Calculated properties

Q: What does harmonic transition-state theory on RPBE//rev-vdW-DF2 give for the reaction Al(CH3CH(CH2)CH3)(iPr-amd)* → Al(CH3CH(CH2)CH3)* + iPr-amd* on Al/Ni-terminated NiAl(110) (iPr-amd: N,N'-diisopropylacetamidinate) (remark: the saddle has no imaginary mode on a rigid slab; DFT didn't follow the whole path)?
A: The log10 of the forward rate coefficient in s⁻¹ at 200 °C is 4.1, the log10 of the forward rate coefficient in s⁻¹ at 300 °C is 5.7, the log10 of the forward rate coefficient in s⁻¹ at 400 °C is 6.8 and the common logarithm of the rate constant of the back reaction in s⁻¹ per site, at 300 °C and unit coverages is 7.5.

Q: What does harmonic transition-state theory on optB88-vdW//rev-vdW-DF2 give for SiH$_{3}$F* -> SiH$_{3}$* + F* on IrSi(011) with Si termination, in the b < a < c setting (remark: the same calculation in rev-vdW-DF2 missed its lab check on barriers; it probably has a faster way to split)?
A: The log10 of the forward rate coefficient in s⁻¹ at 200 °C is 7.2, the log10 of the forward rate coefficient in s⁻¹ at 300 °C is 8.0, the log10 of the forward rate coefficient in s⁻¹ at 400 °C is 8.6, the common logarithm of the rate constant of the back reaction in s⁻¹ per site, at 300 °C and unit coverages is -3.6 and the log10 of the fraction of gas-phase collisions with the surface that lead to reaction at 300 °C is -4.5.

Task: estimate the harmonic transition-state theory on RPBE//rev-vdW-DF2 result for the reaction SiClCH3* → SiCH3* + Cl* on Si-terminated Mo3Si(110).
Answer: log10 of the forward rate coefficient in s⁻¹ at 200 °C 9.7, log10 of the forward rate coefficient in s⁻¹ at 300 °C 10.3, log10 of the forward rate coefficient in s⁻¹ at 400 °C 10.8 and common logarithm of the rate constant of the back reaction in s⁻¹ per site, at 300 °C and unit coverages 9.3

Q: What does harmonic transition-state theory on r2SCAN+rVV10//rev-vdW-DF2 give for CH$_{3}$CH$_{2}$OH(ads) → CH$_{3}$CHOH(ads) + H(ads) on Ru(0001) at a PhEt precoverage of 1.3 nm⁻² (1.59 nm² cell, PhEt: ethylbenzene) (remark: the same calculation in rev-vdW-DF2 missed its lab check on clean surfaces' barriers)?
A: The log10 of the forward rate coefficient in s⁻¹ at 200 °C is 5.8, the log10 of the forward rate coefficient in s⁻¹ at 300 °C is 7.0, the log10 of the forward rate coefficient in s⁻¹ at 400 °C is 7.9 and the common logarithm of the rate constant of the back reaction in s⁻¹ per site, at 300 °C and unit coverages is 4.8.

Q: What does harmonic transition-state theory on RPBE//rev-vdW-DF2 give for the reaction MoH2Cp2* → MoH2(cyclo[CCHCHCHCH])(Cp)* + H* on Mo(110) precovered with 1.7 (Cp) per nm² (surface cell area 1.75 nm²) (remark: may be too fast, as any rise to the separated fragments isn't counted)?
A: The log10 of the forward rate coefficient in s⁻¹ at 200 °C is 3.8, the log10 of the forward rate coefficient in s⁻¹ at 300 °C is 5.4, the log10 of the forward rate coefficient in s⁻¹ at 400 °C is 6.5 and the log₁₀ of the reaction probability per gas-surface collision at 300 °C, without blocking by the layer is -0.3.

Task: estimate the harmonic transition-state theory on r2SCAN+rVV10//rev-vdW-DF2 result for scission of surface-bound CCCCC into surface-bound CCC and C2 on the Al/Sc termination of Al$_{3}$Sc(111) (remark: the same calculation in rev-vdW-DF2 missed its lab check on barriers; the surface itself rearranges).
Answer: log10 of the forward rate coefficient in s⁻¹ at 200 °C -0.6, log10 of the forward rate coefficient in s⁻¹ at 300 °C 1.8, log10 of the forward rate coefficient in s⁻¹ at 400 °C 3.5 and common logarithm of the rate constant of the back reaction in s⁻¹ per site, at 300 °C and unit coverages -0.6

Q: What does harmonic transition-state theory on r2SCAN+rVV10//rev-vdW-DF2 give for dissociation of adsorbed CH$_{3}$C(CH$_{3}$)N into CH$_{3}$C(CH$_{2}$)N* and H* on Al-terminated Al$_{3}$Ta(110) (remark: the same calculation in rev-vdW-DF2 missed its lab check on barriers)?
A: The log10 of the forward rate coefficient in s⁻¹ at 200 °C is 0.9, the log10 of the forward rate coefficient in s⁻¹ at 300 °C is 2.8, the log10 of the forward rate coefficient in s⁻¹ at 400 °C is 4.1 and the common logarithm of the rate constant of the back reaction in s⁻¹ per site, at 300 °C and unit coverages is 8.9.

Task: estimate the harmonic transition-state theory on RPBE//rev-vdW-DF2 result for Ir(CH$_{2}$CHCH$_{2}$)* → Ir* + CH$_{2}$CHCH$_{2}$* on the Ir(111) surface.
Answer: log10 of the forward rate coefficient in s⁻¹ at 200 °C -4.6, log10 of the forward rate coefficient in s⁻¹ at 300 °C -1.7, log10 of the forward rate coefficient in s⁻¹ at 400 °C 0.3 and common logarithm of the rate constant of the back reaction in s⁻¹ per site, at 300 °C and unit coverages 8.0